Computed values

Q: What does r²SCAN give for a Zn atom (bonded to 4 O; 3.31 Å from the defect) at interstitial H (charge +1; as a hydroxyl; nearest metals Zn at 2.5 Å, Zn at 2.5 Å, In at 2.7 Å, Ga at 3.0 Å and Ga at 3.0 Å) in amorphous InGaZnO4 (cooled at 270 K/ps) (remark: such values missed their lab check; a learned potential made the glass)?
A: The ⁶⁷Zn NQCC (C_Q) is -16.8 MHz and the electric-field-gradient (EFG) asymmetry η is 0.88.